DFT results

At the hybrid DFT (HSE06) level, SrCaZn2Te2O10 [C2] (remark: doubtful: the cell and its end members may not have kept one structure) shows an energy of mixing from CaZnTeO5 and SrZnTeO5 in the C2/c structure of -0.196 meV/atom.